* InGaPBi in P3m1: r2SCAN+SOC heat of formation -0.16 eV per atom
* La<sub>3</sub>Au<sub>3</sub>SbP<sub>2</sub>H<sub>3</sub> in R3: HSE heat of formation -0.88 eV per atom
* Ru<sub>3</sub>Cu in Pmmm: PET-OMAD-S (machine-learned potential) heat of formation 0.24 eV per atom
* BeAg2SnTe4 in #82: optB86b-vdW heat of formation -0.14 eV per atom
* Sc2MgO4 in R3m: r2SCAN+D3(BJ)-ATM heat of formation -3.52 eV per atom
* Ca<sub>2</sub>SnGeCl<sub>8</sub> in P-1: r2SCAN+rVV10 heat of formation -1.89 eV per atom
* Cu<sub>5</sub>Bi in C2/m: rev-vdW-DF2 (remark: doubtful: it includes the strain energy of another functional's geometry) heat of formation 0.27 eV per atom
* TaZrVN<sub>3</sub> in P-6: r²SCAN heat of formation -1.28 eV per atom
* LaMgPd<sub>2</sub>Zn in I-4m2: GGA-PBEsol heat of formation -0.63 eV per atom
* Mg<sub>3</sub>ZnAg<sub>2</sub> in P4/mmm: MS-PBEl heat of formation -0.23 eV per atom
* Sc<sub>4</sub>MgAg in P4/mmm: HSE (remark: doubtful: it includes the strain energy of another functional's geometry) heat of formation -0.07 eV per atom
* MgHgSn<sub>2</sub>AsP<sub>3</sub> in P1: GGA-PBEsol heat of formation -0.14 eV per atom
* MgZr<sub>2</sub>Si in P4/mmm: PET-MAD-S 1.6 (machine-learned potential) heat of formation -0.32 eV per atom
* Zr<sub>2</sub>AuAg in Pmm2: GGA-PBEsol heat of formation -0.31 eV per atom
* Ti<sub>6</sub>Te<sub>3</sub>Se in Amm2: rVV10 heat of formation -0.57 eV per atom
* CaLaAu<sub>2</sub>As<sub>2</sub> in P-3m1: r2SCAN+rVV10 heat of formation -1.04 eV per atom
* SrCd5O6 in C2/m: r²SCAN heat of formation -1.54 eV per atom
* BaSr<sub>2</sub>TiSn<sub>2</sub>O<sub>9</sub> in P3m1: HSE heat of formation -2.58 eV per atom
* Ga<sub>3</sub>AlSeTe<sub>5</sub> in Cm: GGA-PBEsol heat of formation -0.33 eV per atom
* Cs<sub>2</sub>Ga<sub>2</sub>As<sub>2</sub>O in C2/m: SevenNet-l3i5 (machine-learned potential) heat of formation -0.79 eV per atom
* Y3Co2Ga in P4/mmm: SevenNet-l3i5 (machine-learned potential) heat of formation -0.30 eV per atom
* Ag<sub>2</sub>CdSiTe<sub>4</sub> in I-42m: HSE heat of formation -0.28 eV per atom
* Be<sub>2</sub>Si<sub>2</sub>P<sub>3</sub>As in C2: N12 heat of formation -0.32 eV per atom
* Cd2MgS2Se in Imm2: GGA-PBEsol heat of formation -0.85 eV per atom
* Cd2PdCuP2 in P-6m2: AM05 heat of formation -0.03 eV per atom
* Zr<sub>4</sub>CoPd in P4/mmm: r2SCAN+rVV10 heat of formation -0.34 eV per atom
* Y<sub>3</sub>Pt<sub>2</sub>Zn in P4/mmm: MACE-MPA-0 (machine-learned potential) heat of formation -0.93 eV per atom
* Ti<sub>4</sub>C<sub>3</sub>Si in Pmm2: optB88-vdW heat of formation -0.32 eV per atom
* barium pernitride in C2/c: BLYP heat of formation -0.54 eV per atom; vs experiment: formation enthalpy = -41 kcal/mol (298 K)
* HfPdAgCd in F-43m: PET-OMAD-S (machine-learned potential) heat of formation -0.33 eV per atom
* La<sub>2</sub>Ni<sub>8</sub>SiGe in Immm: r²SCAN heat of formation -0.46 eV per atom
* CsLiTeCl6 in P312: PBEsol+D3 heat of formation -1.45 eV per atom